An O atom (bonded to 4 In; 3.09 Å from the defect) at an O vacancy holding two H (charge 0; as two H on metals; the missing O was bonded to 2 In and 1 Ga; nearest metals In at 1.8 Å, Ga at 2.0 Å, In at 2.9 Å, Zn at 3.1 Å and In at 3.3 Å) in amorphous In-Ga-Zn oxide (In:Ga:Zn = 3:1:1) was studied in HSE06 on r2SCAN geometries (remark: such values missed their lab check; a learned potential made the glass; includes a lasting rearrangement of the glass; the sign means little, as η is near 1), where its ¹⁷O C_Q equals 1.58 MHz. An O atom (bonded to 1 In and 3 Zn; to 2 In and 2 Zn without the defect; 3.20 Å from the defect) at an O vacancy holding one H (charge +1; as H on metal; the missing O was bonded to 1 In and 3 Zn; nearest metals Zn at 2.0 Å, Zn at 2.1 Å, In at 2.4 Å, Zn at 2.8 Å and Zn at 3.4 Å) in amorphous In-Zn oxide (In:Zn = 1:3) was studied in LAK on r2SCAN geometries (remark: such values missed their lab check; a learned potential made the glass), where its ¹⁷O C_Q equals -1.53 MHz. Within HSE06 on r2SCAN geometries, an O atom (bonded to 2 Ga and 1 Zn at 1.82 to 1.98 Å) in a-Ga-Zn-O (cation ratio Ga:Zn = 5:1) (defect-free, quenched sample 7) (remark: such values missed their lab check; a learned potential made the glass) is found to have a ¹⁷O C_Q of 5.73 MHz. Within r2SCAN, an O atom (bonded to 4 Zn; 3.77 Å from the defect) at interstitial H (charge +1; as a hydroxyl; nearest metals Zn at 2.5 Å, Zn at 2.5 Å, Ga at 2.7 Å, Zn at 2.9 Å and Zn at 3.3 Å) in a-Ga-Zn-O (cation ratio Ga:Zn = 1:5) (remark: such values missed their lab check; a learned potential made the glass) is found to have a ¹⁷O C_Q of 1.49 MHz and a quadrupolar asymmetry parameter η_Q of 0.74.